We ran DFT (r2SCAN) on η-Ni$_{2}$Ti$_{4}$O and found that its spectral position of the reflectivity minimum is 580 nm and its reflectance at the local minimum of the reflection spectrum is 48 %.